We ran rev-vdW-DF2 on LiTlO [R-3m] and found that its G<sub>Hill</sub> is 19.12 GPa, its aggregate Young's modulus Y (VRH) is 48.36 GPa, its elastic stiffness constant C<sub>11</sub> is 81.97 GPa, its elastic stiffness constant C<sub>12</sub> is 30.06 GPa and its elastic stiffness constant C<sub>13</sub> is 14.23 GPa.
When InSc<sub>2</sub>N [P6<sub>3</sub>/mmc, no. 194] is calculated with PET-OMat-S (machine-learned potential), the G<sub>Hill</sub> is 60.48 GPa, the aggregate Young's modulus Y (VRH) is 146.7 GPa, the elastic stiffness constant C<sub>11</sub> is 190.6 GPa, the elastic stiffness constant C<sub>12</sub> is 57.45 GPa, the elastic stiffness constant C<sub>13</sub> is 33.36 GPa and the elastic stiffness constant C<sub>33</sub> is 148.4 GPa.
When CuBaGe<sub>3</sub> [I4mm, no. 107] is calculated with SevenNet-0 (machine-learned potential), the G<sub>Hill</sub> is 12.92 GPa, the aggregate Young's modulus Y (VRH) is 35.74 GPa, the elastic stiffness constant C<sub>11</sub> is 69.05 GPa, the elastic stiffness constant C<sub>12</sub> is 50.11 GPa, the elastic stiffness constant C<sub>13</sub> is 40.18 GPa and the elastic stiffness constant C<sub>33</sub> is 62.25 GPa.
We ran r²SCAN on Hg<sub>6</sub>Se<sub>4</sub>TeS [Cm, no. 8] and found that its G<sub>Hill</sub> is 13.36 GPa, its aggregate Young's modulus Y (VRH) is 36.71 GPa, its highest zone-center phonon frequency of the computed cell is 239.3 cm-1, its enthalpy of mixing ΔH<sub>mix</sub> from the P3m1 end members Hg<sub>3</sub>Se<sub>2</sub>Te and Hg<sub>3</sub>Se<sub>2</sub>S is 0.421 meV atom⁻¹, its Poisson's ratio (Voigt–Reuss–Hill average) is 0.374 and its polycrystalline P-wave velocity is 2.919 km s⁻¹.
When Au<sub>2</sub>CaBaSb<sub>2</sub> [P-3m1, no. 164] is calculated with HSE06, the G<sub>Hill</sub> is 30.96 GPa, the aggregate Young's modulus Y (VRH) is 77.54 GPa, the elastic stiffness constant C<sub>11</sub> is 131.2 GPa, the elastic stiffness constant C<sub>12</sub> is 50.51 GPa, the elastic stiffness constant C<sub>13</sub> is 22.91 GPa and the elastic stiffness constant C<sub>33</sub> is 60.29 GPa.
We ran Stillinger-Weber (force field) on ZnHg<sub>3</sub>S<sub>2</sub>Te<sub>2</sub> [Amm2, no. 38] and found that its G<sub>Hill</sub> is 19.24 GPa, its aggregate Young's modulus Y (VRH) is 52.16 GPa, its highest zone-center phonon frequency of the computed cell is 404.9 cm-1, its Poisson's ratio (Voigt–Reuss–Hill average) is 0.355, its polycrystalline P-wave velocity is 3.402 km s⁻¹ and its transverse acoustic velocity v<sub>T</sub> in polycrystalline form is 1.612 km s⁻¹.
When InPd<sub>7</sub> [Fm-3m, no. 225] is calculated with PET-MAD-S 1.6 (machine-learned potential), the G<sub>Hill</sub> is 42.26 GPa, the aggregate Young's modulus Y (VRH) is 116.3 GPa, the elastic stiffness constant C<sub>11</sub> is 187.3 GPa, the elastic stiffness constant C<sub>12</sub> is 140.6 GPa, the elastic stiffness constant C<sub>44</sub> is 62.83 GPa and the Poisson's ratio (Voigt–Reuss–Hill average) is 0.376.
We ran MACE-MPA-0 (machine-learned potential) on Ba2CN2O [R-3m] and found that its G<sub>Hill</sub> is 8.09 GPa, its aggregate Young's modulus Y (VRH) is 23.24 GPa, its elastic stiffness constant C<sub>11</sub> is 77.63 GPa, its elastic stiffness constant C<sub>12</sub> is 54.16 GPa, its elastic stiffness constant C<sub>13</sub> is 44.95 GPa and its elastic stiffness constant C<sub>33</sub> is 103.6 GPa.
We ran PET-MAD-S 1.6 (machine-learned potential) on Rb<sub>2</sub>CsBr<sub>3</sub> [P-3m1, no. 164] and found that its G<sub>Hill</sub> is 6.71 GPa, its aggregate Young's modulus Y (VRH) is 16.93 GPa, its elastic stiffness constant C<sub>11</sub> is 20.19 GPa, its elastic stiffness constant C<sub>12</sub> is 5.68 GPa, its elastic stiffness constant C<sub>13</sub> is 9.31 GPa and its elastic stiffness constant C<sub>33</sub> is 17.35 GPa.
When ZrTiPd2Si4 [P4mm] is calculated with PET-OMAD-S (machine-learned potential), the G<sub>Hill</sub> is 77.95 GPa, the aggregate Young's modulus Y (VRH) is 195.8 GPa, the elastic stiffness constant C<sub>11</sub> is 222.2 GPa, the elastic stiffness constant C<sub>12</sub> is 131.0 GPa, the elastic stiffness constant C<sub>13</sub> is 81.27 GPa and the elastic stiffness constant C<sub>33</sub> is 190.2 GPa.
When indium(II) selenide (InSe) [Pnnm, no. 58] is calculated with PET-OMAD-S (machine-learned potential), the G<sub>Hill</sub> is 17.58 GPa, the aggregate Young's modulus Y (VRH) is 44.15 GPa, the highest zone-center phonon frequency of the computed cell is 219.6 cm-1, the Poisson's ratio (Voigt–Reuss–Hill average) is 0.256, the polycrystalline P-wave velocity is 2.920 km s⁻¹ and the transverse acoustic velocity v<sub>T</sub> in polycrystalline form is 1.672 km s⁻¹.
When Ba6Cu2AuBi3 [Immm] is calculated with PBEsol, the G<sub>Hill</sub> is 15.37 GPa, the aggregate Young's modulus Y (VRH) is 39.78 GPa, the Poisson's ratio (Voigt–Reuss–Hill average) is 0.294, the polycrystalline P-wave velocity is 2.709 km s⁻¹, the transverse acoustic velocity v<sub>T</sub> in polycrystalline form is 1.464 km s⁻¹ and the elastic-constant Debye temperature T<sub>D</sub> is 149.8 K.
We ran GFN1-xTB (tight binding) on In2GaN3 [Pm] and found that its G<sub>Hill</sub> is 36.60 GPa, its aggregate Young's modulus Y (VRH) is 95.84 GPa, its Poisson's ratio (Voigt–Reuss–Hill average) is 0.309, its Vickers hardness (empirical model) is 5.527 GPa, its polycrystalline P-wave velocity is 4.684 km s⁻¹ and its transverse acoustic velocity v<sub>T</sub> in polycrystalline form is 2.461 km s⁻¹.
When GaInKNaF<sub>6</sub> [F-43m, no. 216] is calculated with PBEsol, the G<sub>Hill</sub> is 14.66 GPa, the aggregate Young's modulus Y (VRH) is 39.95 GPa, the highest zone-center phonon frequency of the computed cell is 525.5 cm-1, the Poisson's ratio (Voigt–Reuss–Hill average) is 0.362, the polycrystalline P-wave velocity is 4.050 km s⁻¹ and the transverse acoustic velocity v<sub>T</sub> in polycrystalline form is 1.882 km s⁻¹.
We ran PBEsol on Ga<sub>4</sub>CdZnO<sub>8</sub> [F-43m, no. 216] and found that its G<sub>Hill</sub> is 64.48 GPa, its aggregate Young's modulus Y (VRH) is 172.6 GPa, its highest zone-center phonon frequency of the computed cell is 737.3 cm-1, its enthalpy of mixing ΔH<sub>mix</sub> from the Fd-3m end members ZnGa<sub>2</sub>O<sub>4</sub> and CdGa<sub>2</sub>O<sub>4</sub> is 14.21 meV atom⁻¹, its Poisson's ratio (Voigt–Reuss–Hill average) is 0.339 and its polycrystalline P-wave velocity is 6.466 km s⁻¹.
When Mg<sub>4</sub>SeTe<sub>3</sub> [Cmmm, no. 65] is calculated with PET-OMAD-S (machine-learned potential), the G<sub>Hill</sub> is 32.10 GPa, the aggregate Young's modulus Y (VRH) is 79.79 GPa, the Poisson's ratio (Voigt–Reuss–Hill average) is 0.243, the polycrystalline P-wave velocity is 4.452 km s⁻¹, the transverse acoustic velocity v<sub>T</sub> in polycrystalline form is 2.595 km s⁻¹ and the elastic-constant Debye temperature T<sub>D</sub> is 295.7 K.